Computed values

At the LDA on r2SCAN+rVV10 geometries level, a free-standing (101) slab of tetragonal (P42/nmc) ZrO2 with 6 cation layers (Miller indices referred to the 3.6 × 3.6 × 5.2 Å cell, unpassivated, 1 Ce_Zr per 45 Å² surface cell, dopants in the outermost cation layer) (remark: not checked against measurements) shows a Ce incorporation energy per Ce (fluorite CeO2 in, monoclinic ZrO2 out) of -0.686 eV per Ce and a dopant-induced shift in the vacuum-level step ΔE_vac (dopant side minus far side) of -0.33 eV.

At the PBEsol on r2SCAN+rVV10 geometries level, a slab model of the monoclinic Hf0.5Zr0.5O2 (001) surface (P21/c, free-standing, 6 cation layers) (Hf and Zr in alternate planes, 2×1 cell, bare, doped with 1 Ce for Hf per 53 Å² cell, dopants in the second cation layer at the face with the lower vacuum level before doping) (remark: not checked against measurements) shows a Ce incorporation energy per Ce (fluorite CeO2 in, monoclinic HfO2 out) of 0.602 eV per Ce and a dopant-induced change in the vacuum energy difference across the slab (surface with higher E_vac before doping minus the opposite surface) of 0.00 eV.